First-principles data

DFT-r2SCAN run on Mo3Ge2 (space group P-1, triclinic) finished: net magnetic moment = 0.00 μB per atom
DFT-PBEsol run on Al2S3 (space group R-3c, rhombohedral) finished: net magnetic moment = 0.00 μB per atom
r2SCAN+U run on HfTi3O5 (space group Cm, monoclinic) finished: net magnetic moment = 0.06 μB per atom
r2SCAN+U+rVV10 run on TiCF7 (space group P21, monoclinic) finished: net magnetic moment = 0.00 μB per atom
DFT-r2SCAN run on Cr2Si (space group Pnma, orthorhombic) finished: net magnetic moment = 0.01 μB per atom
DFT-r2SCAN run on Cu2AuGe (space group Pmmn, orthorhombic) finished: net magnetic moment = 0.00 μB per atom
r2SCAN+rVV10 run on TiMnAuP (space group Amm2, orthorhombic) finished: net magnetic moment = 0.00 μB per atom
DFT-r2SCAN run on Ba2SbI (space group R-3m) finished: net magnetic moment = 0.00 μB per atom
DFT-r2SCAN run on AgCuO2 (space group C2/m, monoclinic) finished: net magnetic moment = 0.00 μB per atom
r2SCAN+U run on Ag3NiNbO5 (space group C2/m, monoclinic) (remark: the magnetic order is undecided) finished: net magnetic moment = 0.00 μB per atom
DFT-r2SCAN run on LuNbO3 (space group P21, monoclinic) finished: net magnetic moment = 0.00 μB per atom
DFT-r2SCAN run on Mg6Sn5P12 (space group I-43m, cubic) finished: net magnetic moment = 0.00 μB per atom
DFT-r2SCAN run on LuOsPd (space group P3m1, trigonal) finished: net magnetic moment = 0.00 μB per atom
DFT-r2SCAN run on ScFeAl (space group Imma, orthorhombic) finished: net magnetic moment = 0.55 μB per atom
DFT-r2SCAN run on Pt3AlO2 (space group R-3m, rhombohedral) (remark: the magnetic order is undecided) finished: net magnetic moment = 0.18 μB per atom
DFT-r2SCAN run on Ca4SnO5 (space group P21/c, monoclinic) finished: net magnetic moment = 0.00 μB per atom